Q: What does DD-PBE0 on HSE06 geometries give for an osmium-on-magnesium substitution in periclase (magnesium oxide) (charge -1, spin 1/2, about D4h symmetry, nucleus: Os with 6 O at 2.19 to 2.43 Å, part of the defect and with the most spin) (remark: transition-metal guests' couplings missed their lab check; the orbital term is left out, and may be large; the isotropic part lacks core polarization)?
A: The axial ¹⁸⁹Os hyperfine coupling b (A∥ = a + 2b) is 43.0 MHz.

Task: estimate the DD-PBE0 on HSE06 geometries result for an osmium-on-zirconium substitution in m-zirconia (charge +1, spin 3/2, about C1 symmetry, nucleus: Os with 6 O at 1.90 to 2.04 Å, part of the defect and with the most spin) (remark: transition-metal guests' couplings missed their lab check; the orbital term is left out, and may be large; the isotropic part lacks core polarization).
Answer: axial ¹⁸⁹Os hyperfine coupling b (A∥ = a + 2b) 5.24 MHz